First-principles data

| Crystal | Case | Functional | Remark | Energy change on ligand uptake [eV] |
|---|---|---|---|---|
| fluorinated (1̄11)-oriented slab of monoclinic ZrO₂ with 18.0 × 10¹⁴ fluorine atoms per cm² | reaction Zr(C2H5)3* + F* + Zn(C2H5)2(g) → Zr(C2H5)4* + ZnF(C2H5)(g) at a top Zr atom (originally bonded to 6 F; already out on the surface, 6.4 Å from its lattice site), on a reconstructed surface, cell area 1.33 nm² | RPBE//r²SCAN+rVV10 | not checked against measurements; includes a rearrangement of the surface; the surface has many rebuilt forms, and lower ones may exist; the surface is metastable, as it has a lower form | 1.96 |
| β-ZrF₄(100) + 1 ZrF₄ unit | reaction Zr(HCOO)3* + F* + HCOOH(g) → Zr(HCOO)4* + HF(g) at the added Zr atom (originally bonded to 6 F), 1.54 nm² supercell | ωB97M-V//r²SCAN+rVV10 | not checked against measurements | 0.10 |